First-principles data

compound & system & method & remark & initial-state contribution to the Zn 1s binding energy shift from the average over Zn atoms in the defect-free film [eV] & initial-state Zn 1s core-level binding energy shift relative to the same atom in the defect-free structure [eV] \\
\hline
amorphous mixed oxide of indium, gallium and zinc in the atomic proportions 5:1:3 & Zn atom (bonded to 4 O; 2.74 Å from the defect) at an O vacancy (charge 0; the missing O was bonded to 2 In and 2 Zn; nearest metals Zn at 1.7 Å, Zn at 1.8 Å, In at 2.4 Å, In at 2.7 Å and Zn at 2.7 Å) & r2SCAN meta-GGA & not checked against measurements; a learned potential made the glass; with the core hole its sign may differ & 0.34 & 0.11 \\
amorphous In-Ga-Zn oxide (In:Ga:Zn = 2:1:3) & Zn atom (bonded to 4 O; 2.53 Å from the defect) at interstitial H (charge -1; as a hydroxyl; nearest metals Ga at 2.4 Å, Zn at 2.5 Å, Zn at 2.5 Å, In at 2.5 Å and Zn at 2.6 Å) & r2SCAN meta-GGA & not checked against measurements; a learned potential made the glass; it may ionize in a larger cell; metals trap two of the electrons, and in HSE06 such forms are almost never as stable as charge +1; includes a lasting rearrangement of the glass; without the cell's charged background, about 0.2 eV higher per unit of positive charge; with the core hole its sign may differ & 0.03 & 0.25 \\
amorphous In-Ga-Zn oxide (In:Ga:Zn = 4:2:3) & Zn atom (bonded to 5 O; 2.38 Å from the defect) at interstitial H (charge +1; as a hydroxyl; nearest metals Zn at 2.4 Å, In at 2.5 Å, Zn at 2.5 Å, In at 2.6 Å and In at 2.6 Å) & r2SCAN meta-GGA & not checked against measurements; a learned potential made the glass; without the cell's charged background, about 0.2 eV higher per unit of positive charge; with the core hole its sign may differ & 0.14 & 0.25 \\
low-density a-InGaZnO₄ (ρ = 4.75 g/cm³) & Zn atom (bonded to 4 O; 2.34 Å from the defect) at interstitial H (charge -1; as a hydroxyl; nearest metals Zn at 2.3 Å, In at 2.6 Å, In at 2.7 Å, In at 2.8 Å and Ga at 2.9 Å) & r2SCAN meta-GGA & not checked against measurements; a learned potential made the glass; metals trap two of the electrons, and in HSE06 such forms are almost never as stable as charge +1; includes a lasting rearrangement of the glass; without the cell's charged background, about 0.2 eV higher per unit of positive charge; with the core hole its sign may differ & -0.05 & -0.24 \\
amorphous indium zinc oxide with an atomic In:Zn ratio of 1:3 & Zn atom (bonded to 5 O; 3.60 Å from the defect) at an O vacancy holding one H (charge +1; as H on metal; the missing O was bonded to 1 In and 3 Zn; nearest metals Zn at 1.9 Å, In at 2.1 Å, Zn at 2.3 Å, Zn at 2.8 Å and Zn at 3.2 Å) & r2SCAN meta-GGA & not checked against measurements; a learned potential made the glass; without the cell's charged background, about 0.2 eV higher per unit of positive charge; with the core hole its sign may differ & -0.25 & -0.08 \\
amorphous mixed oxide of indium, gallium and zinc in the atomic proportions 1:3:6 & Zn atom (bonded to 4 O; 3.13 Å from the defect) at interstitial H (charge -1; as H on metal; nearest metals Zn at 1.6 Å, Zn at 1.7 Å, Zn at 2.7 Å, Zn at 3.0 Å and Zn at 3.0 Å) & r2SCAN meta-GGA & not checked against measurements; a learned potential made the glass; usually not the lowest form at this charge; without the cell's charged background, about 0.2 eV higher per unit of positive charge; with the core hole its sign may differ & -0.37 & 0.08 \\
amorphous In-Ga-Zn oxide (In:Ga:Zn = 5:1:6) & Zn atom (bonded to 4 O; to 5 O without the defect; 3.67 Å from the defect) at an O vacancy (charge 0; the missing O was bonded to 1 In, 1 Ga and 2 Zn; nearest metals Ga at 1.5 Å, In at 2.0 Å, Zn at 2.1 Å, Zn at 2.8 Å and Zn at 2.9 Å) & r2SCAN meta-GGA & not checked against measurements; a learned potential made the glass; with the core hole its sign may differ & 0.02 & 0.07 \\
amorphous gallium zinc oxide with an atomic Ga:Zn ratio of 1:5 & Zn atom (bonded to 4 O; 2.60 Å from the defect) at interstitial H (charge +1; as a hydroxyl; nearest metals Zn at 2.6 Å, Zn at 2.7 Å, Zn at 2.8 Å, Zn at 3.0 Å and Zn at 3.0 Å) & r2SCAN meta-GGA & not checked against measurements; a learned potential made the glass; includes a lasting rearrangement of the glass; without the cell's charged background, about 0.2 eV higher per unit of positive charge; with the core hole its sign may differ & 0.78 & -0.02 \\